Relaxed structures from a DFT study of these cases:
- an O vacancy with added NH near the interface of nitrided SiO2 on the polar faces of 4H-SiC
- an O vacancy near the interface of nitrided SiO2 on the polar faces of 4H-SiC

They can include metastable forms and reference structures, such as a clean host or a free molecule. Learned potentials proposed many of the starting structures, and made any amorphous part.

A periodic cell (C83H4N14O61Si122, charge +2), relaxed in r2SCAN:
284
Lattice="11.0972 0 0 -0.4268 11.089 0 -0.4669 -0.38 26.8402" pbc="T T T"
C 7.996 0.7 0.543
C 2.035 2.058 0.716
C 3.294 7.288 0.699
C 0.217 7.947 0.696
C 10.139 2.939 0.8
C 6.352 6.512 0.758
N 5.014 1.374 0.928
C 1.223 5.055 0.869
N 8.385 8.782 0.894
N 5.415 9.563 0.871
N 2.457 10.246 0.947
N 10.552 10.967 0.904
N 7.104 3.605 0.979
N 4.202 4.281 0.979
N 9.259 5.82 1.015
Si 7.114 10.005 1.248
Si 9.738 1.133 1.305
Si 6.69 1.899 1.348
Si 5.037 7.849 1.276
Si 2.001 8.548 1.335
Si 10.055 9.286 1.298
Si 1.585 0.322 1.357
Si 3.765 2.585 1.359
Si 0.772 3.329 1.426
Si 8.786 4.132 1.431
Si 5.851 4.774 1.435
Si 2.953 5.512 1.424
Si 8.059 7.072 1.405
Si 4.147 10.755 1.357
Si -0.149 6.246 1.468
C 9.693 1.129 3.219
C 6.718 1.851 3.247
C 5.001 7.767 3.2
C 1.999 8.492 3.238
C 10.134 9.234 3.22
C 7.139 10.023 3.187
C 1.586 0.374 3.256
C 3.719 2.586 3.264
C 0.754 3.328 3.301
C 8.841 4.082 3.305
C 5.864 4.823 3.31
C 2.889 5.558 3.299
C -0.11 6.28 3.325
C 7.99 7.05 3.286
C 4.149 10.728 3.252
Si 8.847 10.483 3.843
Si 6.284 0.133 3.868
Si 3.294 0.864 3.887
Si 0.309 1.6 3.885
Si 8.416 2.347 3.886
Si 5.431 3.082 3.894
Si 2.461 3.823 3.912
Si 10.556 4.554 3.923
Si 7.567 5.321 3.919
Si 4.588 6.057 3.901
Si 1.599 6.78 3.906
Si 9.701 7.531 3.905
Si 6.707 8.291 3.851
Si 3.718 9 3.856
Si 0.731 9.736 3.873
C 6.283 0.127 5.776
C 3.298 0.866 5.793
C 0.31 1.602 5.791
C 8.421 2.342 5.789
C 5.432 3.083 5.794
C 2.453 3.826 5.809
C 10.559 4.559 5.814
C 7.568 5.312 5.81
C 4.58 6.054 5.8
C 1.595 6.783 5.806
C 9.701 7.525 5.802
C 6.703 8.272 5.767
C 3.717 8.995 5.773
C 0.737 9.734 5.784
C 8.847 10.475 5.763
Si 1.593 0.369 6.401
Si 9.7 1.107 6.394
Si 6.711 1.848 6.394
Si 3.727 2.589 6.41
Si 0.744 3.327 6.411
Si 8.846 4.07 6.406
Si 5.856 4.816 6.402
Si 2.875 5.554 6.417
Si -0.113 6.291 6.413
Si 7.987 7.042 6.402
Si 5.001 7.776 6.401
Si 2.015 8.506 6.412
Si 10.128 9.248 6.402
Si 7.136 9.989 6.387
Si 4.15 10.719 6.394
C 1.599 0.368 8.306
C 9.704 1.105 8.296
C 6.708 1.849 8.291
C 3.724 2.591 8.316
C 0.745 3.328 8.313
C 8.844 4.073 8.301
C 5.851 4.816 8.298
C 2.868 5.548 8.324
C -0.115 6.287 8.312
C 7.988 7.039 8.304
C 4.999 7.769 8.304
C 2.011 8.502 8.324
C 10.131 9.244 8.307
C 7.135 9.984 8.291
C 4.148 10.713 8.303
Si -0.103 -0.124 8.92
Si 7.989 0.617 8.903
Si 5.002 1.349 8.909
Si 2.018 2.087 8.928
Si 10.129 2.835 8.897
Si 7.128 3.581 8.897
Si 4.153 4.32 8.928
Si 1.158 5.058 8.936
Si 9.274 5.807 8.915
Si 6.28 6.54 8.92
Si 3.296 7.274 8.936
Si 8.42 8.766 8.921
Si 5.431 9.486 8.926
Si 2.444 10.222 8.941
Si 0.3 8.004 8.95
C -0.088 -0.122 10.826
C 7.987 0.622 10.804
C 4.998 1.341 10.818
C 10.126 2.837 10.797
C 7.123 3.585 10.786
C 4.155 4.321 10.85
C 9.271 5.811 10.817
C 6.283 6.542 10.826
C 8.424 8.778 10.826
C 5.427 9.474 10.839
C 2.019 2.083 10.856
C 1.154 5.051 10.867
C 3.291 7.268 10.855
C 0.287 7.988 10.882
C 2.445 10.205 10.862
Si 9.711 1.101 11.378
Si 6.702 1.863 11.389
Si 3.74 2.582 11.41
Si 0.723 3.317 11.412
Si 8.834 4.083 11.354
Si 5.876 4.824 11.446
Si 2.868 5.554 11.445
Si 7.992 7.055 11.419
Si 7.128 9.99 11.438
Si 1.612 0.346 11.49
Si -0.144 6.258 11.524
Si 5.002 7.748 11.476
Si 1.992 8.475 11.486
Si 10.127 9.263 11.465
Si 4.157 10.703 11.456
C 9.711 1.117 13.244
C 8.808 4.07 13.209
C 6.686 1.874 13.277
C 7.997 7.077 13.292
C 7.118 10.003 13.343
C 1.644 0.332 13.448
C 3.76 2.59 13.351
C 0.728 3.289 13.396
C 5.907 4.847 13.372
C 2.863 5.535 13.42
C 4.984 7.728 13.404
C 1.98 8.435 13.376
C 10.127 9.307 13.382
C 4.168 10.7 13.363
C -0.18 6.209 13.528
Si 2.45 3.795 13.641
Si 8.404 2.362 13.719
Si 7.643 5.361 13.888
Si 3.696 8.967 13.933
Si 8.802 10.533 13.919
Si 6.292 0.162 13.951
Si 3.368 0.856 14.007
Si 0.314 1.535 13.952
Si 5.484 3.151 13.984
Si 10.422 4.379 14.038
Si 9.662 7.603 13.976
Si 6.701 8.268 13.972
Si 4.596 5.994 14.052
Si 1.544 6.711 14.121
Si 0.747 9.688 14.065
H 0.255 1.557 15.44
N 8.732 2.397 15.495
O 8.046 5.455 15.495
H 6.709 8.258 15.454
O 3.717 1.006 15.617
O 3.52 8.948 15.556
O 8.616 10.843 15.554
N 6.423 0.535 15.683
N 5.446 3.153 15.738
C 9.761 3.169 15.705
O 4.576 5.712 15.684
N 9.506 7.836 15.68
N 0.777 9.426 15.812
N 1.666 6.792 15.884
Si 8.028 0.836 16.234
Si 5.123 1.526 16.305
Si 2.175 8.443 16.312
Si 9.01 6.378 16.437
H 10.233 3.149 16.686
Si 5.047 4.542 16.737
O 10.399 5.508 16.702
Si -0.593 8.823 16.71
Si 0.648 6.308 17.229
O 6.164 5.212 17.699
O 8.236 6.802 17.746
O 0.048 7.734 17.736
O 8.007 1.003 17.796
O 3.941 3.955 17.802
O 2.628 8.405 17.833
O 9.795 9.765 17.808
O 4.968 1.573 17.91
Si 6.89 6.395 18.541
O 1.181 5.69 18.636
O 5.967 7.719 18.666
O 0.298 0.715 18.828
Si 4.031 2.628 18.763
O 2.555 2.009 18.933
O 6.064 10.395 19.25
Si 10.043 10.521 19.223
Si 7.653 0.442 19.293
O 2.076 10.443 19.304
Si 2.496 8.883 19.366
Si 1.753 0.77 19.558
Si 5.569 8.897 19.718
O 9.025 -0.215 19.777
O 7.457 5.855 19.937
O 3.981 8.849 19.985
O 10.161 6.254 20.118
Si 0.704 6.409 20.069
O 1.464 7.866 20.104
O 7.43 1.777 20.153
O 4.651 2.859 20.218
O -0.343 9.848 20.545
Si 8.824 5.558 20.767
O 8.939 3.929 20.856
O 6.289 8.513 21.099
O 1.477 0.879 21.159
Si 7.934 2.754 21.366
O 1.208 5.673 21.414
Si 5.139 2.655 21.755
Si 0.244 10.704 21.828
O 6.559 3.427 21.913
O 5.45 1.109 22.145
O 8.588 6.168 22.227
O 7.62 10.476 22.151
O 8.672 1.88 22.511
Si 6.636 9.247 22.485
O 10.553 0.097 22.748
O 3.983 3.151 22.747
O 1.281 9.92 22.791
Si 8.998 0.367 23.005
Si 1.306 5.798 23.024
O 5.319 9.83 23.207
O 7.356 8.197 23.433
Si 5.292 0.255 23.517
Si 7.739 6.643 23.5
O 2.366 6.936 23.453
O 1.835 4.386 23.57
O 6.405 5.739 23.663
O -0.092 6.147 23.74
O 3.732 0.242 23.855
Si 3.194 3.678 24.049
Si 2.053 10.371 24.155
O 8.654 0.031 24.567
O 4.605 7.335 24.724
O 6.159 0.867 24.763
O 4.215 4.694 24.785
Si 5.311 5.877 24.835
O 8.642 6.564 24.817
Si 3.007 7.54 24.801
O 2.591 9.077 24.933
O 1.516 0.142 25.118
O 2.666 2.542 25.075
Si 10.128 6.064 25.099
O -0.043 2.174 25.208
O 8.275 2.377 25.353
Si 7.615 0.871 25.506
O 9.98 4.481 25.463
Si 1.434 1.662 25.676
Si 9.742 2.921 25.819
O 2.527 6.714 26.124
O -0.279 7.148 26.129
O 6.151 5.858 26.212
H 0.797 4.681 26.618

A periodic cell (C83H4N14O61Si122, charge +1, net moment 1 μB), relaxed in r2SCAN:
284
Lattice="11.0972 0 0 -0.4268 11.089 0 -0.4669 -0.38 26.8402" pbc="T T T"
C 7.976 0.709 0.55
C 2.022 2.074 0.721
C 3.284 7.3 0.692
C 0.206 7.957 0.678
C 10.122 2.95 0.793
C 6.341 6.53 0.753
N 4.99 1.397 0.93
C 1.202 5.072 0.872
N 8.359 8.802 0.894
N 5.389 9.585 0.873
N 2.432 10.268 0.948
N 10.529 10.988 0.902
N 7.082 3.625 0.968
N 4.176 4.302 0.982
N 9.238 5.841 1.01
Si 9.714 1.151 1.312
Si 6.666 1.92 1.345
Si 5.017 7.869 1.278
Si 1.981 8.566 1.324
Si 10.033 9.302 1.287
Si 7.088 10.024 1.258
Si 1.561 0.343 1.364
Si 3.742 2.607 1.37
Si 0.752 3.346 1.427
Si 8.765 4.152 1.422
Si 5.828 4.795 1.431
Si 2.929 5.533 1.431
Si 8.037 7.092 1.411
Si 4.12 10.777 1.361
Si -0.173 6.266 1.465
C 9.658 1.158 3.221
C 6.684 1.882 3.245
C 4.971 7.795 3.2
C 1.968 8.52 3.23
C 10.102 9.261 3.214
C 7.104 10.052 3.19
C 1.55 0.404 3.258
C 3.685 2.616 3.269
C 0.72 3.356 3.301
C 8.808 4.109 3.299
C 5.831 4.852 3.305
C 2.855 5.586 3.302
C -0.144 6.31 3.322
C 7.959 7.079 3.288
C 4.114 10.759 3.252
Si 8.811 10.513 3.845
Si 6.247 0.166 3.873
Si 3.257 0.896 3.894
Si 0.271 1.631 3.892
Si 8.379 2.378 3.89
Si 5.395 3.115 3.9
Si 2.423 3.854 3.92
Si 10.52 4.585 3.926
Si 7.532 5.35 3.921
Si 4.553 6.087 3.905
Si 1.564 6.811 3.909
Si 9.667 7.561 3.908
Si 6.673 8.321 3.857
Si 3.683 9.031 3.857
Si 0.696 9.766 3.873
C 6.233 0.171 5.778
C 3.246 0.907 5.796
C 0.258 1.644 5.794
C 8.369 2.384 5.792
C 5.381 3.124 5.798
C 2.401 3.867 5.813
C 10.51 4.6 5.815
C 7.519 5.35 5.81
C 4.533 6.094 5.8
C 1.547 6.826 5.806
C 9.654 7.566 5.802
C 6.655 8.313 5.767
C 3.671 9.039 5.77
C 0.689 9.777 5.782
C 8.797 10.517 5.762
Si 1.539 0.415 6.41
Si 9.646 1.151 6.403
Si 6.657 1.893 6.408
Si 3.672 2.631 6.423
Si 0.692 3.37 6.424
Si 8.795 4.112 6.416
Si 5.805 4.857 6.414
Si 2.824 5.597 6.426
Si -0.162 6.333 6.42
Si 7.937 7.081 6.408
Si 4.951 7.819 6.406
Si 1.968 8.551 6.413
Si 10.077 9.293 6.403
Si 7.084 10.032 6.393
Si 4.099 10.765 6.405
C 1.529 0.428 8.314
C 9.636 1.16 8.303
C 6.641 1.904 8.301
C 3.653 2.642 8.32
C 0.678 3.379 8.323
C 8.783 4.123 8.305
C 5.786 4.862 8.303
C 2.806 5.6 8.322
C -0.174 6.341 8.314
C 7.924 7.085 8.303
C 4.935 7.821 8.3
C 1.955 8.561 8.317
C 10.066 9.302 8.299
C 7.069 10.037 8.291
C 4.086 10.775 8.311
Si 10.921 -0.068 8.927
Si 7.918 0.672 8.914
Si 4.93 1.417 8.94
Si 10.061 2.892 8.92
Si 7.067 3.635 8.918
Si 4.081 4.366 8.944
Si 1.099 5.109 8.949
Si 9.212 5.855 8.926
Si 6.209 6.59 8.926
Si 3.233 7.325 8.947
Si 0.242 8.069 8.937
Si 8.353 8.816 8.917
Si 5.361 9.538 8.934
Si 2.377 10.286 8.941
Si 1.95 2.149 8.957
C -0.183 -0.057 10.841
C 7.899 0.681 10.812
C 4.908 1.435 10.843
C 10.048 2.899 10.819
C 7.057 3.648 10.804
C 4.066 4.37 10.843
C 9.208 5.867 10.823
C 6.194 6.594 10.823
C 0.226 8.08 10.841
C 8.342 8.831 10.81
C 5.34 9.537 10.841
C 1.927 2.156 10.895
C 1.088 5.116 10.867
C 3.214 7.323 10.852
C 2.367 10.291 10.858
Si 9.607 1.17 11.39
Si 6.623 1.933 11.429
Si 8.762 4.141 11.41
Si 5.771 4.869 11.442
Si 7.908 7.103 11.403
Si 7.046 10.043 11.437
Si 1.519 0.417 11.481
Si 3.633 2.672 11.518
Si 0.638 3.404 11.465
Si 2.802 5.595 11.492
Si -0.186 6.361 11.485
Si 4.915 7.804 11.493
Si 1.932 8.557 11.463
Si 10.04 9.313 11.456
Si 4.081 10.796 11.454
C 9.594 1.171 13.295
C 6.625 1.944 13.295
C 8.747 4.157 13.282
C 5.767 4.875 13.336
C 7.895 7.113 13.256
C 1.933 8.572 13.335
C 7.03 10.053 13.321
C 4.077 10.812 13.334
C 3.604 2.699 13.444
C 2.8 5.584 13.381
C -0.172 6.386 13.402
C 4.894 7.794 13.437
C 10.012 9.341 13.367
C 0.588 3.417 13.463
C 1.511 0.409 13.555
Si 0.19 1.662 13.708
Si 7.463 5.397 13.831
Si 6.207 0.222 13.937
Si 8.334 2.453 13.905
Si 9.568 7.621 13.921
Si 3.638 9.098 13.923
Si 8.708 10.549 13.938
Si 3.277 0.959 14.046
Si 5.369 3.174 14
Si 10.376 4.696 14.006
Si 1.603 6.842 14.029
Si 6.624 8.322 13.971
Si 2.288 3.953 14.145
Si 4.492 6.029 14.081
Si 0.606 9.697 14.075
H 6.667 8.328 15.447
O 7.571 5.494 15.458
O 3.45 9.248 15.548
N 8.486 2.279 15.609
O 10.071 4.92 15.634
N 9.356 7.614 15.631
O 8.522 10.739 15.569
N 6.29 0.426 15.678
O 3.602 1.025 15.663
O 4.573 5.659 15.715
N 2.04 6.932 15.739
N 5.393 3.106 15.759
N 0.6 9.246 15.773
C 1.742 4.225 15.982
Si 7.92 0.765 16.206
H 8.18 3.07 16.162
Si 8.948 6.022 16.167
Si 2.151 8.575 16.233
Si 5.057 1.469 16.305
H 1.511 3.296 16.511
Si -0.552 8.269 16.681
Si 5.03 4.474 16.766
Si 1.348 5.837 16.938
O 0.047 6.838 17.244
O 8.569 6.081 17.707
O 7.926 0.854 17.78
O 6.14 5.096 17.779
O 2.283 8.689 17.798
O 4.95 1.479 17.919
O 3.945 3.866 17.864
O 10.053 8.993 18.041
Si 7.152 6.132 18.497
O 1.579 5.542 18.578
O 6.505 7.622 18.575
O 0.62 0.119 18.706
Si 4.041 2.523 18.797
O 2.591 1.834 19.036
Si 10.229 10.078 19.221
Si 7.804 0.255 19.265
O 6.198 10.222 19.281
Si 2.632 8.772 19.357
O 4.189 8.416 19.535
Si 1.887 0.523 19.65
Si 5.782 8.676 19.586
O 8.791 10.661 19.575
O 2.451 10.322 19.791
O 7.631 5.668 19.954
Si 0.921 6.22 19.956
O 1.594 7.72 20.029
O 10.374 6.013 20.051
O 7.638 1.563 20.188
O 4.707 2.769 20.235
Si 9.021 5.383 20.747
O -0.298 9.562 20.672
O 9.111 3.756 20.894
O 6.238 8.351 21.093
O 1.311 0.755 21.158
Si 8.073 2.594 21.368
O 1.383 5.572 21.378
Si 5.243 2.564 21.747
O 6.688 3.294 21.864
Si 0.232 10.527 21.887
O 5.525 1.009 22.126
O 7.653 10.364 22.071
O 8.741 6.046 22.192
Si 6.655 9.14 22.427
O 8.765 1.742 22.56
O 10.55 -0.145 22.848
O 4.13 3.074 22.789
O 1.335 9.834 22.843
Si 9.004 0.208 23.02
Si 1.418 5.74 22.986
O 5.386 9.753 23.215
O 7.433 8.1 23.337
Si 7.844 6.554 23.426
O 2.427 6.921 23.433
Si 5.339 0.179 23.504
O 1.972 4.347 23.557
O 6.506 5.662 23.654
O 0.018 6.058 23.729
O 3.776 0.185 23.828
Si 3.308 3.621 24.062
Si 2.106 10.327 24.184
O 8.588 -0.102 24.569
O 4.667 7.282 24.67
O 6.157 0.829 24.764
O 4.323 4.638 24.808
Si 5.401 5.841 24.817
O 8.733 6.544 24.755
Si 3.072 7.503 24.788
O 2.669 9.042 24.969
O 1.578 0.121 25.138
O 2.723 2.505 25.085
Si 10.204 6.026 25.069
O -0.011 2.146 25.206
O 8.315 2.301 25.322
Si 7.614 0.819 25.503
O 9.995 4.45 25.45
Si 1.47 1.648 25.68
Si 9.76 2.888 25.805
O 2.585 6.678 26.111
O -0.246 7.13 26.113
O 6.207 5.89 26.214
H 0.785 4.692 26.623

A periodic cell (C83H4N14O61Si122, charge -2), relaxed in r2SCAN:
284
Lattice="11.0972 0 0 -0.4268 11.089 0 -0.4669 -0.38 26.8402" pbc="T T T"
C 7.995 0.718 0.548
C 2.038 2.074 0.711
C 6.347 6.524 0.738
C 3.295 7.294 0.672
C 0.215 7.954 0.662
C 10.142 2.951 0.798
N 5.015 1.391 0.923
C 1.227 5.068 0.863
N 8.383 8.797 0.879
N 5.415 9.579 0.861
N 2.46 10.263 0.937
N 10.553 10.983 0.895
N 7.105 3.62 0.97
N 4.204 4.296 0.969
N 9.258 5.832 0.997
Si 9.739 1.148 1.312
Si 5.035 7.862 1.269
Si 2.003 8.56 1.315
Si 10.056 9.298 1.289
Si 7.113 10.021 1.254
Si 1.587 0.338 1.361
Si 6.691 1.916 1.356
Si 3.767 2.602 1.365
Si 0.775 3.344 1.429
Si 8.788 4.146 1.433
Si 5.852 4.789 1.435
Si 2.955 5.526 1.425
Si 8.057 7.084 1.395
Si 4.149 10.771 1.361
Si -0.149 6.259 1.456
C 1.587 0.393 3.246
C 9.694 1.148 3.213
C 6.719 1.872 3.243
C 5.002 7.783 3.187
C 2.002 8.508 3.215
C 10.136 9.25 3.203
C 7.139 10.042 3.179
C 4.152 10.747 3.244
C 3.721 2.606 3.257
C 0.756 3.347 3.292
C 8.842 4.1 3.297
C 5.865 4.841 3.3
C 2.892 5.576 3.29
C -0.11 6.299 3.307
C 7.989 7.067 3.269
Si 8.848 10.501 3.848
Si 6.287 0.154 3.879
Si 3.296 0.884 3.894
Si 0.31 1.619 3.892
Si 8.417 2.367 3.896
Si 5.434 3.103 3.905
Si 2.462 3.842 3.92
Si 10.557 4.574 3.928
Si 7.567 5.34 3.926
Si 4.591 6.075 3.908
Si 1.6 6.798 3.907
Si 9.701 7.548 3.905
Si 6.709 8.309 3.856
Si 3.72 9.018 3.858
Si 0.733 9.752 3.871
C 8.848 10.499 5.75
C 6.287 0.155 5.772
C 3.299 0.89 5.782
C 0.309 1.625 5.779
C 8.421 2.367 5.784
C 5.436 3.108 5.789
C 2.453 3.848 5.799
C 10.559 4.582 5.804
C 7.569 5.336 5.803
C 4.586 6.075 5.793
C 1.597 6.804 5.792
C 9.701 7.548 5.788
C 6.706 8.296 5.757
C 3.722 9.019 5.759
C 0.738 9.755 5.765
Si 1.592 0.392 6.409
Si 9.7 1.131 6.409
Si 6.714 1.877 6.423
Si 3.73 2.614 6.426
Si 0.744 3.35 6.428
Si 8.847 4.096 6.425
Si 5.862 4.838 6.429
Si 2.879 5.575 6.431
Si -0.113 6.314 6.426
Si 7.99 7.064 6.42
Si 5.005 7.799 6.414
Si 2.019 8.529 6.416
Si 10.128 9.273 6.409
Si 7.139 10.013 6.403
Si 4.154 10.747 6.41
C 1.595 0.395 8.284
C 9.7 1.132 8.285
C 6.711 1.886 8.302
C 3.729 2.62 8.299
C 0.743 3.351 8.302
C 8.847 4.102 8.294
C 5.86 4.837 8.307
C 2.876 5.573 8.307
C -0.114 6.316 8.3
C 7.992 7.062 8.302
C 5.004 7.796 8.293
C 2.018 8.532 8.298
C 10.129 9.277 8.288
C 7.137 10.012 8.284
C 4.154 10.751 8.294
Si -0.108 -0.091 8.938
Si 7.988 0.649 8.935
Si 2.029 2.112 8.939
Si 10.119 2.863 8.925
Si 1.166 5.085 8.947
Si 9.278 5.824 8.948
Si 6.282 6.565 8.947
Si 3.298 7.299 8.949
Si 0.305 8.042 8.947
Si 8.422 8.792 8.938
Si 5.43 9.515 8.941
Si 2.445 10.258 8.941
Si 5.002 1.393 8.951
Si 7.149 3.613 8.956
Si 4.156 4.341 8.959
C -0.102 -0.084 10.82
C 7.979 0.653 10.807
C 4.994 1.404 10.835
C 2.032 2.104 10.814
C 10.115 2.861 10.787
C 7.162 3.626 10.841
C 4.162 4.347 10.847
C 1.163 5.08 10.827
C 9.283 5.83 10.831
C 6.283 6.567 10.831
C 3.291 7.293 10.833
C 0.297 8.044 10.833
C 8.422 8.802 10.819
C 5.421 9.507 10.829
C 2.447 10.254 10.823
Si 9.693 1.143 11.44
Si 0.731 3.326 11.396
Si 7.999 7.073 11.442
Si 1.606 0.387 11.496
Si 6.712 1.903 11.464
Si 3.705 2.638 11.512
Si 8.888 4.104 11.504
Si 5.877 4.842 11.49
Si 2.869 5.564 11.484
Si -0.113 6.314 11.5
Si 4.993 7.776 11.491
Si 2.005 8.529 11.459
Si 10.128 9.299 11.478
Si 7.124 10.022 11.455
Si 4.154 10.76 11.456
C 0.722 3.276 13.201
C 9.682 1.139 13.278
C 6.704 1.924 13.307
C 8.001 7.088 13.292
C 2.003 8.533 13.314
C 7.102 10.027 13.324
C 4.153 10.762 13.327
C 1.619 0.371 13.419
C 3.683 2.672 13.421
C 8.933 4.125 13.408
C 5.903 4.857 13.386
C 2.862 5.562 13.355
C -0.099 6.336 13.397
C 4.977 7.756 13.404
C 10.115 9.328 13.373
Si 0.278 1.604 13.923
Si 7.647 5.365 13.943
Si 3.701 9.039 13.91
Si 6.275 0.206 13.951
Si 3.329 0.92 13.995
Si 8.445 2.409 14.034
Si 5.443 3.144 14.003
Si 4.557 5.995 14.044
Si 1.628 6.806 14.017
Si 9.683 7.609 13.956
Si 6.704 8.296 13.966
Si 8.787 10.556 13.959
Si 2.246 3.911 14.063
Si -0.342 4.547 14.053
Si 0.734 9.733 14.056
H 0.263 1.593 15.398
H 6.706 8.297 15.443
O 3.504 9.042 15.523
O 3.618 0.971 15.621
C 0.976 4.364 15.58
O 7.781 5.577 15.555
O 8.539 10.692 15.581
N 6.302 0.414 15.683
N 8.469 2.297 15.673
O 4.538 5.672 15.681
N 1.761 6.875 15.732
N 9.491 7.78 15.659
N 5.347 3.104 15.76
N 0.756 9.434 15.799
H 0.681 3.417 16.044
Si 7.975 0.822 16.187
Si 5.06 1.447 16.274
Si 2.169 8.45 16.266
Si 8.879 6.374 16.456
Si 4.977 4.484 16.727
Si -0.509 8.627 16.696
O 10.129 5.42 16.773
Si 0.707 5.852 16.854
O 0.201 7.445 17.535
O 6.059 5.169 17.736
O 8.065 6.925 17.728
O 7.885 0.672 17.783
O 3.886 3.903 17.835
O 2.708 8.461 17.78
O 4.866 1.48 17.894
O 9.935 9.494 17.909
O 1.168 5.461 18.482
Si 6.794 6.362 18.526
Si 3.941 2.541 18.716
O 5.802 7.617 18.796
O 0.155 0.619 18.924
O 2.451 1.944 18.935
Si 7.6 0.239 19.271
Si 2.411 8.819 19.302
Si 9.992 10.341 19.257
O 1.96 10.376 19.323
O 5.92 10.296 19.405
Si 1.649 0.708 19.554
Si 0.665 6.277 19.806
Si 5.413 8.805 19.817
O 8.502 10.573 19.773
O 7.417 5.779 19.901
O 1.361 7.767 19.945
O 10.12 6.133 20.001
O 7.467 1.601 20.148
O 3.826 8.777 20.093
O 4.568 2.711 20.202
O -0.394 9.755 20.641
Si 8.802 5.467 20.67
O 8.909 3.837 20.817
O 1.429 0.831 21.18
O 6.124 8.428 21.221
Si 7.922 2.642 21.298
O 1.163 5.653 21.279
Si 5.117 2.542 21.699
O 6.536 3.313 21.837
Si 0.213 10.657 21.852
O 5.435 1.008 22.157
O 8.586 6.082 22.159
O 7.607 10.392 22.193
O 8.647 1.819 22.508
Si 6.606 9.181 22.542
O 4.008 3.059 22.745
O 10.538 0.049 22.812
O 1.268 9.899 22.83
Si 1.295 5.776 22.87
Si 8.976 0.316 23.012
O 1.857 4.37 23.434
Si 7.756 6.557 23.436
O 2.343 6.908 23.39
O 7.372 8.114 23.44
O 5.363 9.8 23.37
Si 5.296 0.228 23.566
O 6.413 5.667 23.643
O -0.07 6.104 23.686
O 3.738 0.204 23.919
Si 3.182 3.655 23.982
Si 2.047 10.34 24.179
O 8.62 0.019 24.588
O 4.586 7.293 24.643
O 4.197 4.668 24.738
Si 2.985 7.489 24.746
O 6.142 0.916 24.791
Si 5.303 5.844 24.794
O 8.661 6.472 24.758
O 2.567 9.022 24.935
O 2.621 2.556 25.037
Si 10.164 6.038 25.049
O 1.526 0.122 25.153
O -0.058 2.13 25.208
O 8.279 2.388 25.352
Si 7.606 0.888 25.516
O 10.038 4.462 25.458
Si 1.43 1.653 25.675
Si 9.75 2.913 25.819
O 2.545 6.673 26.096
O -0.284 7.149 26.087
O 6.121 5.86 26.186
H 0.809 4.691 26.614
